First-principles data

Q: What does r2SCAN give for hexagonal Pb2Sc12N8S3 in P-6m2?
A: The net spin moment is 0.0 μ_B/atom.

Task: estimate the r2SCAN+rVV10 result for triclinic ordered CuIn0.75Al0.25Se2 in P1.
Answer: ΔE_f -0.6 eV/atom